Simulation summary

DFT-r2SCAN gives Ag3Bi3SnS8 (R-3m) a pressure derivative of the band gap of -80.6 meV/GPa, a computed dE_g/d ln V of 4.71 eV, a computed dE_g^dir/d ln V of 3.38 eV and a modulus of hydrostatic compression of 58.4 GPa.
DFT-r2SCAN gives Ba2RhTaO6 (No. 225) a pressure derivative of the band gap of 23.1 meV/GPa, a computed dE_g/d ln V of -4.13 eV, a computed dE_g^dir/d ln V of -4.15 eV and a modulus of hydrostatic compression of 178 GPa.
r²SCAN+rVV10 predicts that C15H16O2S (No. 2) has a pressure derivative of the band gap of -107 meV/GPa, a computed dE_g/d ln V of 1.25 eV, a computed dE_g^dir/d ln V of 0.63 eV and a modulus of hydrostatic compression of 11.6 GPa.
DFT-r2SCAN predicts that Na2LiAlP2 (No. 64) has a pressure derivative of the band gap of 7.7 meV/GPa, a computed dE_g/d ln V of -0.34 eV, a computed dE_g^dir/d ln V of -0.31 eV and a modulus of hydrostatic compression of 43.6 GPa.
r²SCAN+rVV10 predicts that Ba2BiAlTe5 (No. 36) has a pressure derivative of the band gap of -18.8 meV/GPa, a computed dE_g/d ln V of 0.61 eV, a computed dE_g^dir/d ln V of 0.40 eV and a modulus of hydrostatic compression of 32.3 GPa.
r²SCAN+rVV10 predicts that C12H13CdNO6S2 (No. 4) has a pressure derivative of the band gap of -161 meV/GPa, a computed dE_g/d ln V of 2.31 eV, a computed dE_g^dir/d ln V of 2.31 eV and a modulus of hydrostatic compression of 14.3 GPa.
r²SCAN+rVV10 predicts that PrOI (P4/nmm) (remark: 4f levels left out) has a pressure derivative of the band gap of -15.5 meV/GPa, a computed dE_g/d ln V of 0.39 eV, a computed dE_g^dir/d ln V of 3.03 eV and a modulus of hydrostatic compression of 24.9 GPa.
DFT-r2SCAN gives SrScS2F (P4/mmm) a pressure derivative of the band gap of -13.7 meV/GPa, a computed dE_g/d ln V of 1.07 eV, a computed dE_g^dir/d ln V of 0.04 eV and a modulus of hydrostatic compression of 78.3 GPa.